DFT results

S4ScTa (P2/m, monoclinic), under biaxial strain of +2.4% in the (100) plane, other dimensions fixed
functional: rVV10
elastic strain energy: 11.71 meV/atom
⟨σ∥⟩ (tension positive): 3.482 GPa

Br4C4S3 (P-1, triclinic), under biaxial strain of -1.5% in the (010) plane
functional: rVV10
elastic strain energy: 0.762 meV/atom
⟨σ∥⟩ (tension positive): -0.386 GPa

FePt4Zn (P4/mmm, tetragonal), under biaxial strain of -1.5% in the (001) plane
functional: DFT-r2SCAN
remark: doubtful
elastic strain energy: 6.015 meV/atom

AuCuPd6 (P4/mmm, tetragonal), -1.2% [001] uniaxial strain
functional: EAM (force field)
elastic strain energy: 0.462 meV/atom
stress along the uniaxial loading direction (positive for tension): -0.825 GPa

BaMg2O8P2 (P-3, trigonal), under biaxial strain of -3% in the (0001) plane
functional: DFT-PBEsol
elastic strain energy: 9.983 meV/atom
⟨σ∥⟩ (tension positive): -3.274 GPa

Ag5AlPd3 (Imm2, orthorhombic), under biaxial strain of +1.2% in the (010) plane
functional: EAM (force field)
elastic strain energy: 2.602 meV/atom
⟨σ∥⟩ (tension positive): 2.134 GPa

Ruddlesden-Popper barium orthostannate (I4/mmm, tetragonal), shear strain of +3% between the [110] and [001] directions
functional: DFT-r2SCAN
elastic strain energy: 2.042 meV/atom
tangential stress: 1.316 GPa

YNi2B2 (Fddd), +2% uniaxial strain along [001]
functional: PET-MAD-S 1.6 (machine-learned potential)
remark: doubtful: it relaxed to a cell whose proportions differ from the given one's by over 8%
elastic strain energy: 0.841 meV/atom
stress along the uniaxial loading direction (positive for tension): 0.994 GPa